DFT results

We ran TASK on r2SCAN geometries on Nb-substituted ZnO (P63mc, Zn-site dopant fraction 1.39%, dopant density 5.9×10²⁰ cm⁻³) (supercell with periodic neutral dopants, lattice constants from r2SCAN for the undoped host, m site, no spin-orbit) (remark: not checked against measurements; another form is close in energy, and other methods may prefer it) and found that its mean energy of the third-lowest majority-spin Nb d level in the conduction band (above the valence band edge) is 4.97 eV, its bottom of the third-lowest majority-spin Nb d level in the conduction band (above the valence band edge) is 4.68 eV, its top of the third-lowest majority-spin Nb d level in the conduction band (above the valence band edge) is 5.18 eV, its filling of the third-lowest majority-spin Nb d level in the conduction band is 0.0 % and its share on Nb of the third-lowest majority-spin Nb d level in the conduction band is 51 %.